Calculated properties

- TiSi2O6 [C2/c]: the study of doping limits (r2SCAN, against HSE06's band edges) n-type Fermi-level pinning position below the conduction band edge -1.03 eV, Fermi-level limit for hole doping, measured upward from the top of the valence band 1.35 eV
- LaTiO2N [I212121]: the study of doping limits (r2SCAN, against HSE06's band edges) n-type Fermi-level pinning position below the conduction band edge 0.68 eV, Fermi-level limit for hole doping, measured upward from the top of the valence band 1.57 eV, minimum of the electron and hole doping limits 0.68 eV
- GeTe2 [P21/c]: the study of doping limits (r2SCAN+rVV10, against HSE06's band edges) n-type Fermi-level pinning position below the conduction band edge -0.063 eV, Fermi-level limit for hole doping, measured upward from the top of the valence band 0.07 eV
- BeCdGe2P4 [I-4]: the study of doping limits (r2SCAN, against HSE06's band edges) n-type Fermi-level pinning position below the conduction band edge 0.16 eV, Fermi-level limit for hole doping, measured upward from the top of the valence band 0.25 eV
- BaCaNdBiO6 [P-1]: the study of doping limits (r2SCAN, against HSE06's band edges) n-type Fermi-level pinning position below the conduction band edge 1.55 eV
- MgZn2S3 [Cmc21]: the study of doping limits (r2SCAN+rVV10, against HSE06's band edges) n-type Fermi-level pinning position below the conduction band edge 0.37 eV, Fermi-level limit for hole doping, measured upward from the top of the valence band -0.05 eV
- Al2CaO4 [P21/m]: the study of doping limits (r2SCAN+rVV10, against HSE06's band edges) n-type Fermi-level pinning position below the conduction band edge 1.19 eV, Fermi-level limit for hole doping, measured upward from the top of the valence band 0.67 eV
- In2MgSe2S2 [R-3m]: the study of doping limits (r2SCAN+rVV10, against HSE06's band edges) n-type Fermi-level pinning position below the conduction band edge -0.21 eV, Fermi-level limit for hole doping, measured upward from the top of the valence band 1.48 eV, minimum of the electron and hole doping limits -0.21 eV
- Cd2Zn2Te3Se [C2]: the study of doping limits (r2SCAN+rVV10, against HSE06's band edges) n-type Fermi-level pinning position below the conduction band edge -0.11 eV, Fermi-level limit for hole doping, measured upward from the top of the valence band -0.37 eV
- NaGeSbTe3 [P3m1]: the study of doping limits (r2SCAN+rVV10, against HSE06's band edges) n-type Fermi-level pinning position below the conduction band edge 0.87 eV, Fermi-level limit for hole doping, measured upward from the top of the valence band 0.32 eV
- ordered Cd0.75Zn0.25Se [I-42m]: the study of doping limits (r2SCAN+rVV10, against HSE06's band edges) n-type Fermi-level pinning position below the conduction band edge -0.72 eV, Fermi-level limit for hole doping, measured upward from the top of the valence band -0.22 eV
- GaZn2O2N [Cmc21]: the study of doping limits (r2SCAN+rVV10, against HSE06's band edges) n-type Fermi-level pinning position below the conduction band edge -0.638 eV, Fermi-level limit for hole doping, measured upward from the top of the valence band 2.19 eV